Calculated properties

antipolar orthorhombic (Pbca) ZrO2 with Ca on 3.12% of cation sites, compensating vacancies on 1.56% and uncompensated vacancies on 3.12% of O sites, fully relaxed Zr31CaO61 supercell, one special quasi-random structure by r2SCAN+rVV10 -> mean qB(Ca) 1.58 e, mean qB(Zr) 2.60 e, mean qB(O) -1.35 e